{"compound": "Sc5Sb2P2Se", "space_group": "C2/m", "method": "PET-OMat-S (machine-learned potential)", "bulk modulus [GPa]": 78}